When the Ti(Ga)–Li(Ga) center in beta-Ga₂O₃ (charge 0, spin 1/2, on the Ga site with 4 O at a mean 1.84 Å and the Ga site with 6 O at a mean 2.00 Å, about C1 symmetry, nucleus: Ga with 4 O at 1.82 to 1.86 Å, 3.3 Å from the atom with the most spin) is calculated with DD-PBE0 on HSE06 geometries (remark: the isotropic part lacks core polarization), the isotropic hf interaction constant a of ⁶⁹Ga is -15.3 MHz and the dipolar hyperfine coupling T(⁶⁹Ga) (A∥ = A_iso + 2T) is 0.47 MHz.
When Zn on Ga's site next to Zn on Ga's site in wurtzite GaN in P63mc (charge -1, spin 1/2, about Cs symmetry, nucleus: Ga with 4 N at 1.93 to 1.96 Å, 4.91 Å from the atom with the most spin, mean of 2 alike) is calculated with r2SCAN on HSE06 geometries (remark: the isotropic part lacks core polarization; in a test radical the isotropic part was over 25% off the all-electron value), the isotropic hf interaction constant a of ⁶⁹Ga is -18.2 MHz and the dipolar hyperfine coupling T(⁶⁹Ga) (A∥ = A_iso + 2T) is 2.65 MHz.